With ωB97M-V//r²SCAN+rVV10, we obtain for the reaction O-Sb(NMe2)2* + H2O → O-Sb(NMe2)(OH)* + HNMe2 (co-reactant's ligand exchange; following O-H* + Sb(NMe2)3 → O-Sb(NMe2)2* + HNMe2; the grafted Sb is bonded to one O of the surface) on α-cristobalite SiO₂(101) with 4.9 Q3 silanols (single Si-OH) per nm² (surface supercell of 1.63 nm²) (remark: not checked against measurements) an E_ads before reaction (negative = bound) of -0.64 eV.

With rev-vdW-DF2//r²SCAN+rVV10, we obtain for the reaction Si-H* + Mn(iPr-amd)2 → Si-Mn(iPr-amd)* + HiPr-amd (ligand exchange on a hydrogen-ended surface; iPr-amd = N,N'-diisopropylacetamidinato) on Si(100)-(2×1), with one H on each dimer atom (1.18 nm² cell) (remark: not checked against measurements) an E_ads before reaction (negative = bound) of -0.70 eV, an E_rxn (separated products vs. separated reactants) of 0.46 eV, an energy of reaction from isolated reactants to isolated products, at the best site identified of 0.26 eV, a reaction energy from separated reactants to adsorbed products, before desorption of -1.02 eV and a product desorption energy of 1.48 eV.

With RPBE//r²SCAN+rVV10, we obtain for the etch step F2(g) → 2 F (together on the site's own Ge), with the surface's Ge-Ge (the named bond) and Ge-F parted, and Ge-F formed (the first reaction of F2 near the Ge-Ge back bond of (*Ge)(*GeH)2GeF) on (110)-oriented germanium in which every top surface atom carries one H atom (in-plane cell area of 1.36 nm²) (remark: not checked against measurements) an adsorption energy E_ads before reaction (negative = exothermic) of -0.01 eV and an E(product) − E(separated reactants) of -5.55 eV.

With HSE06-D3(BJ)//r²SCAN+rVV10, we obtain for the etch step (*N)SiF3 + CF4(g) → *N(CF3) + SiF4(g) (CF4 breaking the last Si-N back bond; once the site has reacted with 2 HF) on F/NH-terminated a-Si₃N₄ (4.3 F/nm², 4.3 NH/nm²) (reaction site: Si, initial bonds to F: 1.57, 1.58 and 1.58 Å, to N: 1.67 Å, bond broken: 1.67 Å, cell area: 1.16 nm²) (remark: not checked against measurements; one patch of a glass that a learned potential made; one site of one small amorphous model; the surface is metastable, as it has a lower form) an adsorption energy E_ads before reaction (negative = exothermic) of -0.26 eV.